[r²SCAN] orthorhombic HfMn10Si2 (space group #63): partial DOS of Hf 5d states at EF per eV and Hf atom = 0.64, partial DOS of Mn 3d states at EF per eV and Mn atom = 0.57, partial DOS of Si 3p states at EF per eV and Si atom = 0.18